Simulation summary

According to rev-vdW-DF2, SnPSe3 (C2/m) (at the lattice parameters of SnPS3) has an average nearest-neighbor distance ⟨d_NN⟩ of 2.353 Å and a mean first-shell distance ⟨R⟩ for the Se site of 2.214 Å.

At the PBEsol level, a 2D slab of NbOBrI (biaxially strained in plane by +1.5%) shows an average nearest-neighbor distance ⟨d_NN⟩ of 2.273 Å, a thickness d from the bottommost to the topmost atom of 4.148 Å, a minimum first-shell coordination distance d_min of I of 2.870 Å and a d_max from I to its first coordination shell of 2.870 Å.